Computed values

compound & space group & system & method & remark & result \\
\hline
TaC & Fm-3m & free-standing 0.79 nm diameter [110] nanowire, 14 atoms per repeat, as Ta7C7, 300 K, current along the wire, by projection on atomic spheres & r²SCAN & magnetic here, unlike the bulk, perhaps spuriously; functionals differ widely on its moments; another spin state competes & ballistic conductance fraction at undercoordinated sites 90.0 % \\
nickel monosilicide & Pnma & suspended (010)-oriented film, 3 nm in thickness,, 18 atomic layers, with 3.5 H atoms/nm² adsorbed in an ordered layer on the top face, 300 K, current along [100], by projection on atomic spheres & r²SCAN & - & relative contribution of atomic layer 6 from the top (nickel and silicon) to the ballistic conductance 5.6 %; relative contribution of atomic layer 7 from the top (nickel and silicon) to the ballistic conductance 5.6 %; relative contribution of atomic layer 8 from the top (nickel and silicon) to the ballistic conductance 5.5 %; relative contribution of atomic layer 9 from the top (nickel and silicon) to the ballistic conductance 5.4 %; relative contribution of atomic layer 10 from the top (nickel and silicon) to the ballistic conductance 5.4 %; relative contribution of atomic layer 11 from the top (nickel and silicon) to the ballistic conductance 5.6 % \\
zirconium disilicide & Cmcm & suspended (010)-oriented film, 1.73 nm in thickness,, 11 atomic layers, both faces Si-terminated and cut 2.14 Å above the next Zr layer, 300 K, current along [001], by projection on atomic spheres & r²SCAN & - & ballistic conductance projected onto layer 1 from the top (Si), normalised to the total 18.6 %; ballistic conductance projected onto layer 2 from the top (Zr), normalised to the total 16.5 %; ballistic conductance projected onto layer 3 from the top (Si), normalised to the total 2.6 %; ballistic conductance projected onto layer 4 from the top (Si), normalised to the total 2.0 %; ballistic conductance projected onto layer 5 from the top (Zr), normalised to the total 8.8 %; ballistic conductance projected onto layer 6 from the top (Si), normalised to the total 3.1 % \\
niobium monophosphide & I4$_{1}$md & suspended (112)-oriented film, 0.66 nm in thickness,, 6 atomic layers, unlike faces with the top one Nb-terminated, with 3.4 O atoms/nm² adsorbed in an ordered layer on the top face, 300 K, current along [1-10], by projection on atomic spheres & r²SCAN & - & ballistic conductance projected onto layer 6 from the top (P), normalised to the total 2.7 % \\
zirconium trialuminide & I4/mmm & suspended (110)-oriented film, 1.27 nm in thickness,, D023 structure, 9 atomic layers, both faces Al-terminated, 300 K, current along [1-10], by projection on atomic spheres & r²SCAN & - & ballistic conductance projected onto layer 1 from the top (Al), normalised to the total 4.9 %; relative contribution of atomic layer 2 from the top (aluminum and zirconium) to the ballistic conductance 19.8 %; ballistic conductance projected onto layer 3 from the top (Al), normalised to the total 3.5 %; relative contribution of atomic layer 4 from the top (aluminum and zirconium) to the ballistic conductance 19.9 %; ballistic conductance projected onto layer 5 from the top (Al), normalised to the total 3.8 % \\